Pt₇Sb (space group No. 225), In at the Sb position, 25% In doping
functional: PBEsol
density of electronic states g(E) within roughly 0.4 eV on either side of the Fermi level: 0.979 states/eV per atom

La₆CO₅ (space group No. 12)
functional: optB88-vdW
density of electronic states g(E) within roughly 0.4 eV on either side of the Fermi level: 0.379 states/eV per atom

ordered BaIn₀.₅Ga₁.₅Ge₂ (space group No. 115), Cd at the In position, on 1 of 4 sublattice sites
functional: PBEsol
density of electronic states g(E) within roughly 0.4 eV on either side of the Fermi level: 0.340 states/eV per atom

La₂OsFeSi₄ (space group No. 6)
functional: SG4
density of electronic states g(E) within roughly 0.4 eV on either side of the Fermi level: 0.596 states/eV per atom

AuAg₂ (space group No. 70), Ga at the Au position, on 1 of 8 sublattice sites
functional: r2SCAN
density of electronic states g(E) within roughly 0.4 eV on either side of the Fermi level: 0.264 states/eV per atom

PdPt₂Sb₂ (space group No. 166)
functional: r2SCAN
density of electronic states g(E) within roughly 0.4 eV on either side of the Fermi level: 0.368 states/eV per atom

YPt6B2 (space group P6/mmm)
functional: PBEsol
density of electronic states g(E) within roughly 0.4 eV on either side of the Fermi level: 0.308 states/eV per atom

Nb9Pd25Ge2 (space group Immm), middle pair
functional: r2SCAN
density of electronic states g(E) within roughly 0.4 eV on either side of the Fermi level: 0.492 states/eV per atom
E(pair) − E(isolated defects): 0.075 eV